Computed values

One impact of a neutral 50 eV Ne atom on p(2×2) asymmetric-dimer model of clean Si(100) (normal incidence, aimed 0.1 Å from the topmost Si atom, impact parameters 0.10 Å to top-layer Si and 1.82 Å to Si lying 1.4 Å below the top, slab temperature 0 K, at maximum force on the projectile) was studied in r2SCAN molecular dynamics (remark: the pseudopotentials make the closest collision's repulsion too low; one trajectory, not a mean), where its force on the incident particle equals 109.9 eV/Å, its projectile–Si nearest-neighbor distance equals 0.98 Å and its projectile kinetic energy equals 6.00 eV.